First-principles data

Q: What does PBEsol give for substitutional sulfur on the selenium site (6-fold site) in Sc6ZrSe8 (No. 139) (1 in 16)?
A: The density of states N(E) averaged over approximately EF ± 0.4 eV is 0.504 states/eV per atom.

Task: estimate the r²SCAN result for substitutional cobalt on the aluminum site in Ta2AlC MAX phase (1 in 8).
Answer: density of states N(E) averaged over approximately EF ± 0.4 eV 0.352 states/eV per atom, electron spin polarization in an energy window around EF -9.62 %, total magnetic moment per cell 2.225 Bohr magnetons and largest single-site spin moment (m_max) 2.008 Bohr magnetons

Q: What does MS-PBEl give for substitutional tin on the silicon site in Ti3SiN2 (No. 194) (1 in 8)?
A: The density of states N(E) averaged over approximately EF ± 0.4 eV is 0.390 states/eV per atom.

Task: estimate the PBEsol result for a neutral magnesium antisite on the gallium site (3-fold site) in Mg2La3Ga9 (No. 12) (28-atom cell).
Answer: density of states N(E) averaged over approximately EF ± 0.4 eV 0.399 states/eV per atom

Task: estimate the MS-B86bl result for PuZn2 (No. 227).
Answer: density of states N(E) averaged over approximately EF ± 0.4 eV 1.789 states/eV per atom, electron spin polarization in an energy window around EF 67.31 % and largest single-site spin moment (m_max) 5.283 Bohr magnetons

Q: What does PBEsol give for Au substituting for Si in A15 Mo3Si (Pm-3n) (1 in 8)?
A: The density of states N(E) averaged over approximately EF ± 0.4 eV is 0.489 states/eV per atom.

Q: What does r2SCAN+SOC give for a neutral calcium antisite on the gold site in CaAuZn2Ge (No. 107) (25-atom cell)?
A: The density of states N(E) averaged over approximately EF ± 0.4 eV is 0.306 states/eV per atom.

Q: What does HISS give for BaAuCu (No. 187) (remark: doubtful)?
A: The density of states N(E) averaged over approximately EF ± 0.4 eV is 0.325 states/eV per atom.

Q: What does HSE06 give for a neutral missing molybdenum atom in HfZrMoZn (No. 216) (32-atom cell)?
A: The density of states N(E) averaged over approximately EF ± 0.4 eV is 0.647 states/eV per atom.

Task: estimate the PBEsol result for Co3Ag3Cu2 (No. 160).
Answer: density of states N(E) averaged over approximately EF ± 0.4 eV 0.725 states/eV per atom, electron spin polarization in an energy window around EF -57.67 % and largest single-site spin moment (m_max) 1.730 Bohr magnetons

Q: What does BEEF-vdW give for HfRuNiSi2 (I-4m2)?
A: The density of states N(E) averaged over approximately EF ± 0.4 eV is 0.476 states/eV per atom.

Q: What does r2SCAN+SOC give for a neutral Te-on-Ge antisite in La4GePTe2 (P2/m) (32-atom cell)?
A: The density of states N(E) averaged over approximately EF ± 0.4 eV is 0.383 states/eV per atom.

Q: What does HSE12s+SOC give for substitutional bromine on the phosphorus site in MnP-type tungsten monophosphide (No. 62) (1 in 16)?
A: The density of states N(E) averaged over approximately EF ± 0.4 eV is 0.387 states/eV per atom.

Task: estimate the HISS result for a neutral missing indium atom (site 3 of 3) in In5S7 (No. 12) (36-atom cell).
Answer: density of states N(E) averaged over approximately EF ± 0.4 eV 0.000 states/eV per atom

Q: What does r2SCAN+SOC give for substitutional platinum on the titanium site in 211 MAX phase Ti2AlC (6.25% Pt)?
A: The density of states N(E) averaged over approximately EF ± 0.4 eV is 0.436 states/eV per atom.

Q: What does WC give for La4Zn3Ga (R-3m)?
A: The density of states N(E) averaged over approximately EF ± 0.4 eV is 0.954 states/eV per atom.